Simulation summary

## α-In2Se3-type monolayer In2SSe2 (S-In-Se-In-Se, bottom to top), polar form with its fourfold metal at the bottom, uniform polarization reversal at fixed lattice, starting from fourfold metal below and sixfold above, s = path length over all atoms
r2SCAN+rVV10 results
remark: not checked against measurements
energy relative to the start at s = 0.38 Å: 5.8 meV per 5-atom cell
energy relative to the start at s = 0.77 Å: 17.3 meV per 5-atom cell
energy relative to the start at s = 1.15 Å: 24.3 meV per 5-atom cell
energy relative to the start at s = 1.54 Å: 18.0 meV per 5-atom cell
energy relative to the start at s = 1.92 Å: -3.5 meV per 5-atom cell
energy relative to the start at s = 2.3 Å: -24.1 meV per 5-atom cell